Computed values

PET-OMat-S (machine-learned potential) run on orthorhombic La₅RuSn₂ in Pbam finished: incompressibility = 45 GPa
PET-OMAD-S (machine-learned potential) run on orthorhombic In₃La₂YGa₃ in Amm2 finished: incompressibility = 61 GPa
EAM (force field) run on monoclinic FeCoPt₄Ni₃ in Cm finished: incompressibility = 208 GPa
PET-OMAD-S (machine-learned potential) run on orthorhombic ZnCd₃SSe₂Te in Amm2 finished: incompressibility = 50 GPa
GFN1-xTB (tight binding) run on trigonal Ti₈C₃P₂N₃ in P-3m1 finished: incompressibility = 202 GPa
rVV10 run on tetragonal Ni₅GaSe₂ in I4/mmm finished: incompressibility = 59 GPa
MACE-MPA-0 (machine-learned potential) run on monoclinic Ba₂HfZr₂O₈ in C2/m finished: incompressibility = 97 GPa
SevenNet-0 (machine-learned potential) run on monoclinic Sc₂Cu₅NiGe in Cm finished: incompressibility = 109 GPa
SevenNet-0 (machine-learned potential) run on rhombohedral BaSbO₃ in R-3 finished: incompressibility = 128 GPa
PET-MAD-S 1.6 (machine-learned potential) run on rhombohedral IrPd₃As₈ in R-3 finished: incompressibility = 123 GPa
PBEsol run on tetragonal LaRhAsF in P4/nmm finished: incompressibility = 123 GPa
r2SCAN run on Ba6Zn2HgIn3 in Immm finished: incompressibility = 24 GPa
PET-OMat-S (machine-learned potential) run on rhombohedral Ga₃Al₃B₂P₈ in R3m finished: incompressibility = 89 GPa
SevenNet-0 (machine-learned potential) run on tetragonal Nb₂TiGe₂ in P4/mbm finished: incompressibility = 157 GPa
PBEsol run on Mn3CuIn4 in I4/mmm (remark: not the ground state) finished: incompressibility = 94 GPa
PET-OMAD-S (machine-learned potential) run on monoclinic Sc₈Pt₄Cu₂ZnCd in P2/m finished: incompressibility = 118 GPa
EAM (force field) run on TaW3Mo4 in Immm finished: incompressibility = 276 GPa
PBEsol run on Sb4Te4SeS3 in P1 finished: incompressibility = 23 GPa
PBEsol run on monoclinic Zr₈N₂O₃ in C2/m finished: incompressibility = 188 GPa
rVV10 run on AsSeCl in P3m1 finished: incompressibility = 33 GPa
rigid-ion Morse (force field) run on orthorhombic BaSr₅ZrO₈ in Immm finished: incompressibility = 68 GPa
PBEsol run on RuPtNi2Al4 in P4mm finished: incompressibility = 190 GPa
MACE-MPA-0 (machine-learned potential) run on tetragonal CoPt₂Pd in P4/mmm finished: incompressibility = 227 GPa
PET-MAD-S 1.6 (machine-learned potential) run on tetragonal Ga₂SeS₄ in I4/m finished: incompressibility = 27 GPa